Task: estimate the HSE06 hybrid DFT result for SiGe [P-3m1].
Answer: volume 21 Å3/atom

Q: What does PET-OMAD-S (machine-learned potential) give for Cd2PCl [R3m]?
A: The elastic stiffness constant C44 is 5.74 GPa, the Voigt-Reuss-Hill Poisson ratio ν_VRH is 0.347, the longitudinal wave velocity of the polycrystalline aggregate is 3.280 km s⁻¹, the isotropic aggregate VS is 1.587 km s⁻¹ and the ΘD (elastic) is 176.4 K.

Task: estimate the r2SCAN meta-GGA result for CsAuSe2 [P4/mbm] (at p = 0.5 GPa).
Answer: harmonic average of the effective mass of holes over crystal directions 1.054 m_e

Task: estimate the optB88-vdW result for C10H6O6 [C2/c] (at p = 4.5 GPa).
Answer: harmonic average of the effective mass of holes over crystal directions 1.700 m_e

Q: What does DFT (PBEsol) give for Ni3PdSn3 [Cm]?
A: The volume is 16 Å3/atom.

Task: estimate the BEEF-vdW result for SiSb4Se7 [P-3m1].
Answer: elastic stiffness constant C33 11.97 GPa, elastic stiffness constant C44 5.76 GPa and Voigt-Reuss-Hill Poisson ratio ν_VRH 0.215

Q: What does r2SCAN+rVV10 give for Hf2ZrSe5Te [P3m1]?
A: The unit-cell edge length a is 3.795 Å, the lattice parameter c is 18.93 Å, the calculated density is 6.827 g/cm^3 and the mean nearest-neighbour (NN) spacing is 2.698 Å.

Task: estimate the r2SCAN meta-GGA result for HfV2N [P4/nmm] (remark: without LO-TO splitting).
Answer: highest phonon wavenumber at q = 0 (without LO–TO splitting) 524 1/cm

Task: estimate the DFT (PBEsol) result for Mg2Sc2Mn [I4/mmm].
Answer: isotropic aggregate VS 3.092 km s⁻¹ and ΘD (elastic) 378.9 K

Task: estimate the r2SCAN+rVV10 result for LuCr2AlO6 [R3] (constrained to the ScCr2AlO6 lattice).
Answer: largest on-site spin moment 2.546 Bohr magnetons

Task: estimate the DFT (PBEsol) result for IrPd2 [I4/mmm] (constrained to the CoPd2 lattice).
Answer: ΘD (elastic) 400.8 K

Q: What does DFT (PBEsol) give for KHgTe [C2/m]?
A: The isotropic aggregate VS is 1.078 km s⁻¹ and the ΘD (elastic) is 110.6 K.